{"compound": "low-density amorphous InGaZnO4 (5.24 g/cm³)", "system": "24 In atoms, defect-free, quenched sample 4", "method": "LAK on r2SCAN geometries", "remark": "such values missed their lab check, which had only other elements; a learned potential made the glass", "average magnitude of the ¹¹⁵In quadrupole coupling constant C_Q over all In atoms [MHz]": 218, "mean absolute ¹¹⁵In quadrupolar coupling constant C_Q over the 18 sites coordinated by 5 O atoms [MHz]": 208, "mean absolute ¹¹⁵In quadrupolar coupling constant C_Q over the 4 sites coordinated by 6 O atoms [MHz]": 220}